Calculated properties

crystal, space group, case, functional, remark, ⁸⁹Y HFC principal value (smallest in magnitude) [MHz], intermediate-magnitude principal value of the ⁸⁹Y hyperfine tensor [MHz], largest-magnitude principal value of the ⁸⁹Y hyperfine tensor [MHz]
cubic Y2O3, Ia-3, "Zr on Y's site next to a vacancy of Y, charge -1, spin 1/2, on the Y site with 6 O at a mean 2.28 Å and the Y site with 6 O at a mean 2.28 Å, about C1 symmetry, nucleus: Y with 6 O at 2.23 to 2.32 Å, 2.3 Å from the atom with the most spin", DFT-HSE06, this charge is never the stable one; the isotropic part lacks core polarization, 5.69, 6.80, 7.11